Computed values

Crystal & Symmetry & System & Method & Remark & Result \\
\hline
Ca2CuFeO3Se & P4/nmm & - & GGA-PBEsol & - & magnetization M 0.52 μB/atom \\
Au2CuGa2 & Fmm2 & - & PET-OMat-S (machine-learned potential) & - & V/N 16.6 A^3/atom \\
ordered ScOCl$_{0.5}$Br$_{0.5}$ & Pmm2, orthorhombic & 2D sheet, 3-layer stack & N12 & doubtful & electron affinity χ 4.75 eV \\
rhodium zinc antimonide (Rh$_{4}$Zn$_{3}$Sb) & I4/mmm, tetragonal & (100) face, 6.5 Å slab & HSE06 hybrid DFT & - & workfunction 4.61 eV \\
Hf4Ni4Bi3Sb & Fmm2 & - & N12 & doubtful: the average over energy may be far from the value at the Fermi level itself, and can even change the other way & density of states N(E) averaged over approximately E$_{F}$ ± 0.4 eV 0.609 states/eV per atom \\
Bi$_{4}$Sb$_{2}$Se$_{4}$S$_{2}$Te$_{3}$ & P$\bar{1}$, triclinic & - & r2SCAN+D3(BJ) & - & orientationally averaged effective hole mass (harmonic average) 0.547 m₀; energy relative to the composition-weighted average of Bi$_{6}$Se$_{4}$S$_{2}$Te$_{3}$ and Sb$_{6}$Se$_{4}$S$_{2}$Te$_{3}$ in their P$\bar{1}$ forms -2.877 meV/atom \\
Mn2CoGe & F-43m & - & r2SCAN meta-GGA & - & V/N 13.2 A^3/atom \\
Mg$_{4}$Au$_{2}$Zn intermetallic & R$\bar{3}$m, rhombohedral & - & GGA-PBEsol & - & density of states N(E) averaged over approximately E$_{F}$ ± 0.4 eV 0.285 states/eV per atom \\
SbSeO & C2, monoclinic & 2D sheet, 3-layer stack & r2SCAN+D3(BJ) & - & CBM effective mass 0.68 m₀ \\
SrBa$_{5}$SO$_{5}$ & Cm, monoclinic & - & HSE06 hybrid DFT & - & V/N 22.5 A^3/atom \\
silver gallium oxide (AgGaO$_{2}$) & Pna2$_{1}$, orthorhombic & (010) face, 14.2 Å slab & EV93 & - & ionization potential 5.33 eV \\
Hf3ZrC3N & Cm & P substituting for N (next to 3 Hf and 3 Zr), 1 in 6 & GGA-PBEsol & doubtful: it relaxed to a cell whose proportions differ from the given one's by over 8% & density of states N(E) averaged over approximately E$_{F}$ ± 0.4 eV 0.172 states/eV per atom \\
TiSi$_{2}$NbC$_{4}$ & P3m1, trigonal & - & SOGGA & - & density of states N(E) averaged over approximately E$_{F}$ ± 0.4 eV 0.270 states/eV per atom \\
Sc$_{6}$CN$_{2}$ & - & (100) thin film, around 14 Å in thickness, indices relative to the ordered structure's axes, outermost Sc exchanged for Al & r2SCAN meta-GGA & - & workfunction 4.09 eV \\
ordered Mg$_{0.25}$Cd$_{0.5}$Zn$_{0.25}$O & P2/m, monoclinic & neutral Cd on the Zn site ($\mathrm{Cd_{Zn}}$), vs. pure elements, 32 atoms/cell & r2SCAN meta-GGA & - & formation energy E$_{f}$ 0.79 eV \\
LaMgPd$_{4}$Sc$_{2}$ & R$\bar{3}$m, #166 & - & HSE03 & - & theoretical energy band gap 0.00 eV \\
CsIF & I4/mmm, tetragonal & - & PBEsol+D3 & - & θ$_{D}$ from elastic constants 120.4 K \\
Al5GaP5As & P1 & - & r2SCAN meta-GGA & - & CBM effective mass 0.32 m₀ \\
iron niobium oxide (Fe$_{2}$Nb$_{2}$O$_{7}$) & C2/m, monoclinic & (010) face, 8.1 Å slab & HSE06 hybrid DFT & doubtful: this k-mesh is coarse for a metal & electron affinity χ 3.29 eV \\
gallium tantalum oxide (GaTaO$_{4}$) & C2/m, monoclinic & (110) face, 7.2 Å slab & HSE06 hybrid DFT & - & average distance from each atom to its closest neighbor 1.858 Å; slab thickness between the outermost nuclei 6.046 Å; minimum distance between any two atoms 1.776 Å \\
Cs4ZnAs2 & R-3m & (11-20) surface, 6.2 Å film & GGA-PBEsol & - & electron affinity χ 1.16 eV \\
silver tin selenide (Ag$_{2}$SnSe$_{3}$) & Fdd2, orthorhombic & neutral Ag-site vacancy ($\mathrm{V_{Ag}}$) (site 2 of 3), vs. pure elements, 24 atoms/cell & GGA-PBEsol & - & formation energy E$_{f}$ 0.59 eV \\
Zr5TaAsN5 & Cm & close pair & DFT-LDA & doubtful: it includes the strain energy of another functional's geometry & pair association energy (negative favors association) -1.226 eV \\
MgZr$_{2}$Pt intermetallic & P4mm, tetragonal & neutral Zr-site vacancy ($\mathrm{V_{Zr}}$) (13-fold site), supercell size: 32 atoms & r2SCAN meta-GGA & - & mean radial shift ⟨Δr⟩ of the defect's first neighbours (negative if inward) -0.021 Å; maximum atomic displacement in the host lattice 0.391 Å \\